## LaMnSi2 (space group No. 63)
r2SCAN results
remark: metallic, and in good metals electrons carry most of the heat
electronic thermal conductivity at 300 K from the Wiedemann–Franz law (PBEsol): 2.8 W/mK
Pugh's ductility index (B/G): 1.37
compressional wave velocity: 5.63 km/s
transverse elastic wave velocity vt: 3.42 km/s
average sound velocity: 3.78 km/s
θD: 417 K
κL,min: 0.95 W/mK

## Ni7B3 (space group No. 186)
r2SCAN results
remark: metallic, and in good metals electrons carry most of the heat
electronic heat conductivity λe at 300 K by the Wiedemann–Franz–Lorenz law: 23 W/mK
Pugh's ductility index (B/G): 3.29
compressional wave velocity: 6.45 km/s
transverse elastic wave velocity vt: 3.00 km/s
average sound velocity: 3.38 km/s
θD: 484 K
κL,min: 1.6 W/mK

## MoN (space group No. 221)
r2SCAN results
remark: metallic, and in good metals electrons carry most of the heat
electronic heat conductivity λe at 300 K by the Wiedemann–Franz–Lorenz law: 29 W/mK
Pugh's ductility index (B/G): 1.61
compressional wave velocity: 8.74 km/s
transverse elastic wave velocity vt: 5.10 km/s
average sound velocity: 5.66 km/s
θD: 747 K
κL,min: 2.1 W/mK

## Mg2Pd (space group I4/mcm)
r2SCAN results
remark: metallic, and in good metals electrons carry most of the heat
electronic heat conductivity λe at 300 K by the Wiedemann–Franz–Lorenz law: 81 W/mK
Pugh's ductility index (B/G): 2.14
compressional wave velocity: 4.87 km/s
transverse elastic wave velocity vt: 2.62 km/s
average sound velocity: 2.92 km/s
θD: 327 K
κL,min: 0.80 W/mK

## HfAgZn4 (space group No. 123)
r2SCAN results
remark: metallic, and in good metals electrons carry most of the heat
electronic thermal conductivity at 300 K from the Wiedemann–Franz law (PBEsol): 50 W/mK
Pugh's ductility index (B/G): 2.25
compressional wave velocity: 4.23 km/s
transverse elastic wave velocity vt: 2.23 km/s
average sound velocity: 2.49 km/s
θD: 297 K
κL,min: 0.77 W/mK

## TaNi6Ga (space group No. 123)
r2SCAN results
remark: metallic, and in good metals electrons carry most of the heat
electronic heat conductivity λe at 300 K by the Wiedemann–Franz–Lorenz law: 42 W/mK
Pugh's ductility index (B/G): 2.08
compressional wave velocity: 5.80 km/s
transverse elastic wave velocity vt: 3.14 km/s
average sound velocity: 3.50 km/s
θD: 462 K
κL,min: 1.3 W/mK

## HfZr3O (space group Pm-3m)
r2SCAN results
remark: metallic, and in good metals electrons carry most of the heat
electronic heat conductivity λe at 300 K by the Wiedemann–Franz–Lorenz law: 32 W/mK
Pugh's ductility index (B/G): 1.85
compressional wave velocity: 5.28 km/s
transverse elastic wave velocity vt: 2.95 km/s
average sound velocity: 3.29 km/s
θD: 369 K
κL,min: 0.89 W/mK

## YPdAuSi2 (space group No. 119)
r2SCAN results
remark: metallic, and in good metals electrons carry most of the heat
electronic heat conductivity λe at 300 K by the Wiedemann–Franz–Lorenz law: 57 W/mK
Pugh's ductility index (B/G): 2.37
compressional wave velocity: 5.03 km/s
transverse elastic wave velocity vt: 2.61 km/s
average sound velocity: 2.92 km/s
θD: 335 K
κL,min: 0.84 W/mK

## Ti6ZnAs2 (space group No. 189)
r2SCAN results
remark: metallic, and in good metals electrons carry most of the heat
electronic heat conductivity λe at 300 K by the Wiedemann–Franz–Lorenz law: 12 W/mK
Pugh's ductility index (B/G): 1.78
compressional wave velocity: 6.50 km/s
transverse elastic wave velocity vt: 3.68 km/s
average sound velocity: 4.09 km/s
θD: 483 K
κL,min: 1.2 W/mK

## Ru3CuAl4 (space group No. 47)
r2SCAN results
remark: metallic, and in good metals electrons carry most of the heat
electronic heat conductivity λe at 300 K by the Wiedemann–Franz–Lorenz law: 120 W/mK
Pugh's ductility index (B/G): 1.65
compressional wave velocity: 6.90 km/s
transverse elastic wave velocity vt: 3.99 km/s
average sound velocity: 4.43 km/s
θD: 559 K
κL,min: 1.5 W/mK

## Zr3Rh4 (space group No. 148)
r2SCAN results
remark: metallic, and in good metals electrons carry most of the heat
electronic heat conductivity λe at 300 K by the Wiedemann–Franz–Lorenz law: 5.4 W/mK
Pugh's ductility index (B/G): 8.03
compressional wave velocity: 4.69 km/s
transverse elastic wave velocity vt: 1.53 km/s
average sound velocity: 1.75 km/s
θD: 202 K
κL,min: 0.65 W/mK

## rock-salt ThSe
r2SCAN+rVV10 results
remark: metallic, and in good metals electrons carry most of the heat
Wiedemann-Franz electronic thermal conductivity κel at 300 K in PBEsol with spin-orbit coupling: 52 W/mK
Pugh's ductility index (B/G): 3.57
compressional wave velocity: 3.91 km/s
transverse elastic wave velocity vt: 1.77 km/s
average sound velocity: 1.99 km/s
θD: 200 K
κL,min: 0.47 W/mK